DFT results

The H interstitial in sinoite (disilicon dinitride oxide) (charge 0, spin 1/2, about Cs symmetry, nucleus: O with 2 Si at 1.62 to 1.63 Å, 2.81 Å from the atom with the most spin) was studied in DD-PBE0 on HSE06 geometries (remark: this charge is never the stable one), where its ¹⁷O isotropic hyperfine coupling constant equals -0.41 MHz, its anisotropic ¹⁷O hyperfine coupling constant b (A∥ = a + 2b) equals -1.06 MHz, its ¹⁷O quadrupole coupling constant equals -5.44 MHz and its spin density integrated over the atom's Voronoi cell equals 0.005 electrons.

Within r²SCAN on HSE06 geometries, the complex formed by Al on the Si site and Al on the Si site in quartz (silicon dioxide) in P3221 (charge -1, spin 1/2, about C1 symmetry, nucleus: O with 1 Si at 1.58 Å and 1 Al at 1.71 Å, 2.67 Å from the atom with the most spin) (remark: in a test radical the isotropic part was over 25% off the all-electron value) is found to have a ¹⁷O isotropic hyperfine coupling constant of -15.4 MHz and an anisotropic ¹⁷O hyperfine coupling constant b (A∥ = a + 2b) of -11.4 MHz.

Sn on the Hf site in monoclinic hafnium dioxide (charge +1, spin 1/2, about C1 symmetry, nucleus: O with 2 Hf at 2.05 to 2.08 Å and 1 Sn at 2.10 Å, 2.71 Å from the atom with the most spin) was studied in r²SCAN on HSE06 geometries (remark: in a test radical the isotropic part was over 25% off the all-electron value), where its ¹⁷O isotropic hyperfine coupling constant equals -7.82 MHz and its anisotropic ¹⁷O hyperfine coupling constant b (A∥ = a + 2b) equals -10.6 MHz.

The complex formed by a Zn-on-Ga antisite and a Zn-on-Ga antisite in InGaZnO4 (indium gallium zinc oxide) in P2/m (Ga and Zn ordered in rows, charge -1, spin 1/2, about Cs symmetry, nucleus: O with 3 Zn at 2.00 to 2.04 Å, with the most spin) was studied in r²SCAN on HSE06 geometries (remark: in a test radical the isotropic part was over 25% off the all-electron value), where its ¹⁷O isotropic hyperfine coupling constant equals -88.0 MHz and its anisotropic ¹⁷O hyperfine coupling constant b (A∥ = a + 2b) equals -100 MHz.

Within HSE06, In on the Al site in α-aluminium oxide in R-3c (charge +1, spin 1/2, about C1 symmetry, nucleus: O with 4 Al at 1.89 to 2.10 Å, 2.39 Å from the atom with the most spin) is found to have a ¹⁷O isotropic hyperfine coupling constant of -38.6 MHz, an anisotropic ¹⁷O hyperfine coupling constant b (A∥ = a + 2b) of -57.9 MHz, a ¹⁷O quadrupole coupling constant of -4.72 MHz, an EFG asymmetry parameter η of 0.31, a spin density integrated over the atom's Voronoi cell of 0.350 electrons and a s contribution to the site's PAW-sphere spin magnetisation of 0.007 electrons.

Within r²SCAN on HSE06 geometries, the N interstitial in cubic indium sesquioxide (charge 0, spin 1/2, about C1 symmetry, nucleus: O with 4 In at 2.14 to 2.25 Å, 2.78 Å from the atom with the most spin) (remark: in a test radical the isotropic part was over 25% off the all-electron value) is found to have a ¹⁷O isotropic hyperfine coupling constant of -7.79 MHz and an anisotropic ¹⁷O hyperfine coupling constant b (A∥ = a + 2b) of -3.80 MHz.

The complex formed by C on the O site and N on the O site in beta-gallia (charge 0, spin 1/2, on the O site with 3 Ga at a mean 1.87 Å and the O site with 3 Ga at a mean 1.87 Å, about Cs symmetry, nucleus: O with 3 Ga at 1.84 to 1.96 Å, 3.11 Å from the atom with the most spin, mean of 2 alike) was studied in HSE06 (remark: this charge is never the stable one), where its ¹⁷O isotropic hyperfine coupling constant equals -17.0 MHz, its anisotropic ¹⁷O hyperfine coupling constant b (A∥ = a + 2b) equals -5.21 MHz, its ¹⁷O quadrupole coupling constant equals 6.91 MHz, its EFG asymmetry parameter η equals 0.03, its spin density integrated over the atom's Voronoi cell equals 0.031 electrons and its s contribution to the site's PAW-sphere spin magnetisation equals 0.002 electrons.

Cu on the Zr site in baddeleyite (zirconium oxide) (charge -2, spin 1/2, about C1 symmetry, nucleus: O with 1 Cu at 1.91 Å and 2 Zr at 1.99 to 2.11 Å, 1.91 Å from the atom with the most spin) was studied in PBEsol on HSE06 geometries, where its ¹⁷O isotropic hyperfine coupling constant equals -41.0 MHz, its anisotropic ¹⁷O hyperfine coupling constant b (A∥ = a + 2b) equals -13.3 MHz, its ¹⁷O quadrupole coupling constant equals -3.03 MHz and its spin density integrated over the atom's Voronoi cell equals 0.082 electrons.